crystal & case & method & remark & molecular adsorption energy (negative if bound) [eV] \\
\hline
GaN(0001) fully covered by OH and H$_2$O in a 3:1 ratio, one per top Ga site & butanethiol adsorbed, slab cell with a surface area of 1.05 nm² & r2SCAN+rVV10 & not checked against measurements; the polar slab has an unscreened field; the slab has a lower form & -0.66 \\
Mo(110) (clean surface) & MoO2Cl2 adsorbed on a full inhibitor layer of trichloro(propyl)silane (bound by Si(nPr)Cl3 → SiC3H7* + 3 Cl*; 2.0 per nm²), slab cell with a surface area of 1.54 nm² & rev-vdW-DF2//r2SCAN+rVV10 & not checked against measurements; it binds more strongly between the inhibitors & -0.52 \\
Ru(0001) (clean surface) & bis(ethylcyclopentadienyl)ruthenium adsorbed on a full inhibitor layer of acetic acid (bound by AcOH → C2H3O2* + ½ H2; 7.6 per nm²), less one molecule per cell,, slab cell with a surface area of 1.57 nm² & optB88-vdW//r2SCAN+rVV10 & not checked against measurements & -0.81 \\
amorphous InGaZnO$_4$ surface with an OH density of 6.9 nm⁻² & HfCl4 adsorbed, slab cell with a surface area of 1.16 nm² & ωB97M-V//r2SCAN+rVV10 & not checked against measurements; includes a rearrangement of the surface; one patch of a glass that a learned potential made; the adsorbed molecule has a nearly broken bond; the slab has a lower form & -3.44 \\
amorphous Al2O3 with 7.2 OH per nm² & tricarbonyl(cycloheptatriene)molybdenum adsorbed on a full inhibitor layer of acetylacetone (enol) (bound by Hacac + OH* → C5H7O2* + H2O; 3.6 per nm²), 1.11 nm² cell & ωB97M-V//r2SCAN+rVV10 & not checked against measurements; one patch of a glass that a learned potential made; the slab has a lower form & -0.78 \\
NH$_2$/NH-terminated a-Si$_3$N$_4$ (4.3 and 4.3 groups/nm², respectively) following N–H* + MoCl$_5$(g) → N–MoCl$_4$* + HCl(g) & H2 adsorbed, slab cell with a surface area of 1.16 nm² & r2SCAN+rVV10 & not checked against measurements; one patch of a glass that a learned potential made; the precursor's own reaction is doubtful; the slab has a lower form & -0.08 \\
clean germanium (100) surface with p(2×2) ordering of buckled dimers & GeCl4 adsorbed, slab cell with a surface area of 1.28 nm² & optB88-vdW//r2SCAN+rVV10 & not checked against measurements & -0.56 \\
hydroxylated ($\bar{1}$11) surface of monoclinic ZrO$_2$, with 4.5 bridging OH groups per nm² & bis(ethylcyclopentadienyl)ruthenium adsorbed on a full inhibitor layer of ethanol (bound by EtOH + OH* → C2H5O* + H2O; 4.5 per nm²), less one molecule per cell,, slab cell with a surface area of 1.33 nm² & rev-vdW-DF2//r2SCAN+rVV10 & not checked against measurements & -0.73 \\